Computed values

formula; symmetry; case; functional; remark; result
rokühnite (FeCl₂·2H₂O); -; (001) surface, Cl termination above 2 H; r2SCAN+U+rVV10; -; azimuthally averaged tensile surface stress 0.2 N/m
In₂NTi₆(001) surface; I4/mmm, tetragonal; Ti₄N termination above Ti; r²SCAN; -; E_vac − E_F 3.81 eV
Fe₂Si (diiron silicide); P3̄m1, trigonal; (101̄0) surface, FeSi termination above 2 Fe; r²SCAN; -; "Δz of surface Fe (positive away from the slab center) 0.11 Å; Δz of surface Si (positive away from the slab center) 0.07 Å"
RbLiHfS3; Cmcm; Li on Hf's site, in the growth that favours it most; r2SCAN with HSE06 band edges; further charges may be stable; "charge-state -1 formation energy (E_F at the VB maximum) 2.87 eV; charge-state -3 formation energy (E_F at the VB maximum) 4.95 eV"